Calculated properties

Formula, Space group, System, Functional, Remark, Result
short-circuited W(110)/Pca2_1-ZrO2(001)/W(110) heterostructure, -, "8 cation planes thick, bcc W strained to fit the film, abrupt single-domain model, polarization counted from cubic fluorite, with 1/2 O removed and 1/2 F added for each outermost cation at its top interface, at the bottom electrode", LDA on r²SCAN+rVV10 geometries, the same calculation in r2SCAN+rVV10 missed its lab check; includes any change in the interface's bonding, change in the electron barrier on polarization switching (pointing away from the electrode minus toward it) -0.31 eV
iridium monosilicide, Pnma, "Ti diffusion by exchange with a vacancy, on Ir's site, paired with a vacancy of Ir, axes b < a < c", r²SCAN, not checked against measurements, solute-vacancy binding energy (positive if they attract) 0.22 eV
hydroxylated α-Al2O3(0001) slab bearing 15.3 bridging OH per square nanometer of surface, -, "band of the Si-O stretch of O bonded to two Al and Si (one mode per cell) at the reacting site after the step O-H* + SiPh(OMe)3 → O-SiPh(OMe)2* + MeOH, 1.4 nm² cell", r²SCAN+rVV10, the product may have lower forms, mean length of the stretching bonds 1.613 Å; Cartesian force constant between the bond's two atoms (along the bond) 27.7 eV/Å²; share of the named motion in the band 79 %
bare C-type (bixbyite) In2O3(111), -, "etch step CF3I(g) → CF3 (on 1 O) + I (on 3 In) (CF3I breaking its C-I bond), 1.78 nm² cell", r²SCAN+rVV10, not checked against measurements, activation barrier (from the adsorbed state) 1.31 eV; transition-state energy (relative to the separated reactants) 0.45 eV; reverse barrier 4.16 eV; overall barrier (largest rise from any state to a later one) 1.31 eV
non-crystalline Al2O3 on (001)-oriented In2O3 in the bixbyite structure, -, O atom (bonded to 2 Al at 1.84 to 1.96 Å and 1 In at 2.21 Å; 2.0 Å from the defect's centre; 0.5 Å into the amorphous Al2O3 from the interface) at an O vacancy (charge 0; 0.1 Å into the amorphous Al2O3 from the interface) in a stack, r²SCAN ΔSCF on HSE06 geometries, atoms' shifts narrowly missed their lab check; one small model of the interface; includes a wider rearrangement of the stack; includes this model's interface dipole, core-level O 1s binding-energy shift (relative to the mean line inside the bixbyite In2O3 without the defect) 0.77 eV
SiCl3CH3 adsorbed on the (010) surface of NiSi with mixed Ni/Si termination (lattice parameters b < a < c), -, -, rev-vdW-DF2, -, zero-point energy change on adsorption 0.01 eV; net Bader charge on the adsorbate -0.04 e; work function change on adsorption (one adsorbate per 1.16 nm²) -0.26 eV; highest harmonic wavenumber of the adsorbate 3037 cm-1
Nb on Ni's site in amorphous Ni50Ta50, -, mean over sites, RPBE on r²SCAN geometries, not checked against measurements; a learned potential made the glass; only 2 sites gave a value; sites were chosen for an easy hop of the host's atom, binding energy to a neighbouring Ni vacancy (positive if they attract) 0.25 eV
"hexafluorobutadiene adsorbed on Si(100)-(2×1), with one F on each dimer atom", -, "coverage 0.85 per nm², intact", ωB97M-V//r²SCAN+rVV10, "not checked against measurements; at best metastable, as a reacted form is lower in r2SCAN+rVV10", adsorption energy (negative if bound) -0.40 eV
a-InGaZnO4 surface at a coverage of 6.9 OH/nm², -, "band of the antisymmetric C-H stretch of CH3 bonded to Si (6 modes per cell) at the reacting site after the step O-H* + SiMe3(NMe2) → O-SiMe3* + HNMe2, 1.2 nm² cell", r²SCAN+rVV10, "one small patch, and a learned potential made the glass; the product may have lower forms", mean length of the stretching bonds 1.095 Å; Cartesian force constant between the bond's two atoms (along the bond) 29.8 eV/Å²
the reaction Ni(iPr-amd)2* → Ni(CH3CH(CH3)NC(CH3)NC(CH3)CH3)(iPr-amd)* + H* on Al/Ni-terminated NiAl(110) precovered with 0.6 iPr-amd per nm², -, "1.64 nm² cell, iPr-amd: N,N'-diisopropylacetamidinate", optB88-vdW//rev-vdW-DF2, "the same calculation in rev-vdW-DF2 missed its lab check on clean surfaces' barriers; the layer rearranges into a higher form than its reference, and a lower one may exist", activation barrier from the adsorbed reactant 1.47 eV
P4̅m2 InAlP2 with S at 6.8×10²⁰ cm⁻³ on 3.12% of P sites, -, "ordered alloy, periodic array of neutral dopants, at the undoped r2SCAN lattice, no spin-orbit coupling", LAK on r²SCAN geometries, the same calculation in HSE06 missed its lab check, optical effective mass along c (undoped host with as many electrons in rigid bands) 0.363 m_e; optical effective mass perpendicular to c (undoped host with as many electrons in rigid bands) 0.534 m_e
pristine AlN (10-10) facet, -, "C atom (bonded to O and W, and to N of the surface; C-O 1.29 Å, C-W 2.20 Å, C-surface N 1.44 Å) of intact adsorbed W(CO)6, coverage 1.08 per nm²", HSE06 ΔSCF on r²SCAN+rVV10 geometries, "its lab check passed, but had no case like this; at best metastable, as a reacted form is lower; a bond of the surface opens; less sure, as electrons probably drifted into a level that the hole pulls down", "core-level C 1s binding energy (from the vacuum level of the adsorbate-free surface, calibrated to one measured line) 291.47 eV"